Simulation summary

HSE06 predicts that Ge on Al's site next to Zr on Al's site in alpha-Al2O3 in R-3c (charge -1, spin 1/2, about C3 symmetry, nucleus: Al with 6 O at 1.85 to 1.98 Å, 4.75 Å from the atom with the most spin, mean of 3 alike) (remark: the isotropic part lacks core polarization) has a smallest-magnitude principal component of A(²⁷Al) of 4.37 MHz, an aluminum-27 A-tensor principal value ranked second by magnitude of 4.41 MHz and a principal ²⁷Al hyperfine coupling of largest magnitude of 5.37 MHz.
HSE06 gives the Ca–Hf complex (Ca_Al–Hf_Al) in AlN (charge +1, spin 1/2, about C1 symmetry, nucleus: Al with 4 N at 1.85 to 1.94 Å, 1.94 Å from the atom with the most spin) (remark: the isotropic part lacks core polarization) a smallest-magnitude principal component of A(²⁷Al) of -18.8 MHz, an aluminum-27 A-tensor principal value ranked second by magnitude of -21.0 MHz and a principal ²⁷Al hyperfine coupling of largest magnitude of -21.9 MHz.